α-cristobalite SiO2(101) surface with a single-silanol density of 4.9 nm⁻², reaction O-SnMe(NMe2)2* + O3 → O-Sn(NMe2)2(OOOMe)* (oxidant's insertion; following O-H* + SnMe(NMe2)3 → O-SnMe(NMe2)2* + HNMe2; the grafted Sn is bonded to one O of the surface), 1.63 nm² slab cell by transition-state theory on rev-vdW-DF2//r²SCAN+rVV10 (remark: not checked against measurements; a spin crossing wasn't calculated; a structure isn't fully relaxed; its electronic state is in doubt; one determinant describes ozone poorly) → lg(r/s⁻¹) per free surface site, gas → TS, 1 Torr, 100 °C 0.2, lg(r/s⁻¹) per free surface site, gas → TS, 1 Torr, 200 °C 0.5, lg(r/s⁻¹) per free surface site, gas → TS, 1 Torr, 300 °C 0.7, lg(r/s⁻¹) per free surface site, gas → TS, 1 Torr, 400 °C 0.9